Calculated properties

## Bi3InS6 [R3m, #160]
HSE06+D3 results
theoretical direct band gap: 1.27 eV
ρ: 6.51 g/cm³
ΔE vs. competing phases: 52 meV per atom

## MnO6PdPt2 [Cmmm, #65], temperature: 300
Boltzmann equation in PET-OMat, on a structure that the potential relaxed and DFT didn't results
MLIP-predicted mean relative line width of the phonon modes at 300 K from the Peierls-Boltzmann equation: 0.66 %
relative coherence contribution to the lattice thermal conductivity at 300 K (BTE, machine-learned potential): 0.49 %
τ_4ph⁻¹/τ_tot⁻¹ for heat-carrying phonons at T = 300 K (machine-learned potential, Boltzmann equation): 5.0 %
thermal-conductivity-weighted median phonon mean free path at 300 K from the BTE with a machine-learning interatomic potential: 116.3 nm

## orthorhombic Ba2O4Si
r²SCAN results
εs: 16.0

## ilmenite O3SnTi, gap: HSE06, wavelength: 193, period: 100, width: 30, height: 150
Meep, on r2SCAN with the gap of HSE06 results
wire-grid PER at 193 nm: 27.2 dB
transmission of the wire grid at 193 nm: 28 %

## CuNa2O4V [Pmn2_1, #31]
HSE06 results
ω_max(Γ) in HSE06 without LO-TO splitting: 866 1/cm
IR intensity of the strongest mode (HSE06): 1491 km/mol per formula unit
total IR intensity per unit volume (HSE06): 37.39 km/mol per Å³
HSE06 IR intensity ratio I_max/ΣI: 37 %
strongest IR-active phonon frequency from the HSE06 hybrid functional: 747 1/cm

## Hf2KS6Sb [C2/m, #12]
r2SCAN+rVV10 results
bulk modulus B0: 29 GPa

## BMo [I4_1/amd, #141], (105) slab
r²SCAN results
electron work function: 4.95 eV

## O6Pb2ThZr [P4bm, #100]
HSE06 results
volume: 16.9 Å³ per atom

## Ti3N5 [P4/nmm]
r²SCAN results
theoretical band gap: 0.00 eV

## O2Ta [C2/m, #12]
r2SCAN+rVV10, from the Fermi surface results
average plasma frequency ωp: 2.42 eV

## MnNbO6Y [Cm, #8]
r²SCAN results
bulk modulus B0: 145 GPa

## Ag2CdGeS4 [Pna2_1, #33]
r²SCAN results
heat of formation: -0.45 eV/atom

## As3Ge4HfSeTa3 [P4mm, #99]
r²SCAN results
ρ: 10.46 g/cm³
ΔE vs. competing phases: 54 meV per atom
crystal binding energy relative to isolated atoms: 5.27 eV/atom
electronic DOS g(EF): 0.23 per eV per atom

## Ir4KO8 [I4/m, #87], (110) slab
PBEsol results
surface energy per unit area: 1.17 J m-2

## InN2Ti3 [P6_3/mmc, #194]
r²SCAN results
total magnetic moment per atom: 0.00 μB per atom

## PbZn11 [I4_1/amd, #141], (110) slab
r²SCAN results
electron work function: 4.12 eV

## GeOSc [P4/nmm, #129]
PBEsol results
bulk modulus B0: 106 GPa

## beta-ZrSi [Cmcm], spin-orbit: if heavy
phonons alone in r2SCAN, at 300 K results
phonon contribution to the electrical resistivity at 300 K at the r2SCAN level, with any spin-orbit coupling (SOC) correction included: 13.42 μΩ-cm
r2SCAN electron mean free path at 300 K, including any spin-orbit correction: 18.6 nm

## MnO5SiTi [P-1, #2], (01-1) slab
r2SCAN+U results
surface energy per unit area: 1.07 J m-2

## NiCd [P4/mmm], (201) surface, no spin
r²SCAN results
surface energy per unit area: 1.28 J m-2

## FeNbO6Pb2 [R3, #146]
PBEsol+U results
maximum piezoelectric energy-harvesting FOM (e31,f)²/(ε_0ε_r): 45.2 GPa

## B3BeHf2 [P6/mmm, #191]
r²SCAN results
total magnetic moment per atom: 0.00 μB per atom

## BiCs2TeY [Pbcm, #57]
r²SCAN results
ρ: 4.42 g/cm³
ΔE vs. competing phases: 110 meV per atom
crystal binding energy relative to isolated atoms: 3.09 eV/atom

## B4GeO14SiSr4 [P-4, #81]
r²SCAN results
theoretical band gap: 5.18 eV

## Ge3LiN4 [Imm2, #44]
HSE06 results
theoretical direct band gap: 4.30 eV

## H4MgNi2 [Cmcm, #63]
PBEsol results
modulus of rigidity: 28 GPa
tensile modulus: 79 GPa

## Au3Mn [Pm-3m, #221], (211) slab
r²SCAN results
surface energy per unit area: 1.05 J m-2

## LiPd2Al4 [Fd-3m]
r²SCAN results
minimum ħω_p over polarizations: 7.36 eV
ratio of the second-largest to the largest principal plasma energy: 1
fraction of incident solar radiation absorbed by a flat surface: 24 %
T_vis (daylight, 10 nm thick film): 72 %
−Re(ε)/Im(ε) at a wavelength of 800 nm: 5.87
reflectivity at 800 nm: 93 %

## Be4PoTe3 [R3m, #160]
r2SCAN+rVV10 results
heat of formation: -0.37 eV/atom

## STe8 [C2, #5], temperature: 600, bands: hse06, carriers: holes, doping: 19
perturbation theory (r2SCAN) results
AMSET input high-frequency relative permittivity: 19.6

## Ba2HfO6Sc [Fm-3m, #225]
r²SCAN results
total magnetic moment per atom: 0.10 μB per atom

## BaFFeKO5W [C2, #5]
r2SCAN+U results
total magnetic moment per atom: 0.00 μB per atom